formula; system; method; remark; result
N on O's site in amorphous In-Zn oxide (In:Zn = 1:1); at an O site originally bonded to Zn at 1.93 Å, In at 2.11 Å, In at 2.13 Å, In at 2.62 Å; HSE; "a learned potential made the glass; not checked against measurements, and a related check on crystals missed; one site in one model"; "ΔE_rxn of O vacancy filling (½N2 reference, charge 0 → -1, EF = EC, negative when favored) 0.88 eV; ΔE_rxn of O vacancy filling (½N2 reference, charge +2 → -1, EF = EC, negative when favored) 0.91 eV"
amorphous 3:1:2 indium-gallium-zinc oxide; "H atom (of a hydroxyl; nearest O at 0.967 and 2.27 Å; its O has Zn at 1.99 Å (which has 5 O), In at 2.21 Å (6 O), In at 2.45 Å (6 O)) at interstitial H (charge +1; as a hydroxyl; nearest metals Zn at 2.5 Å, Ga at 2.5 Å, In at 2.6 Å, In at 2.8 Å and In at 2.9 Å)"; r²SCAN; "such values missed their lab check, which had only other elements; a learned potential made the glass"; "²H quadrupole coupling constant C_Q 0.293 MHz; asymmetry parameter of the nuclear quadrupole interaction 0.03"
gas-phase ion-pair formation e⁻ + NC4H8 → C4H7N⁺ (SMILES C1=NCCC1) + H⁻ + e⁻; parent molecule: the neutral radical of the pyrrolidino ligand; B2GP-PLYP-D3(BJ)//ωB97X-D3(BJ); not checked against measurements; thermodynamic threshold (T = 0 K) 9.83 eV
4H-SiC(0001), with one OH on each top Si atom, after replacing 6.1 OH per nm² by F; removal of one surface atom as SiF4(g), 0.98 nm² cell; rev-vdW-DF2//r2SCAN+rVV10; "not checked against measurements; an upper bound; on the hexagonally stacked one of this polytype's two terraces; the starting surface has a lower form"; energy cost of removal at the easiest site found, with any ligands abstracted from the surface 9.02 eV